First-principles data

Compound & Case & Method & Largest F-Mo-S angle [degrees] \\
\hline
gaseous MoF5(SH)⁻ & doublet, anion of: pentafluoro(sulfanyl)molybdenum & ωB97X-D3(BJ) & 179 \\